Simulation summary

## W3Se4S2 [Cmcm, no. 63]
HSE06+D3 results
calculated band gap: 1.11 eV

## Zr5Ge4 (1 0 0) surface [P41212, no. 92]
r²SCAN results
work function: 3.96 eV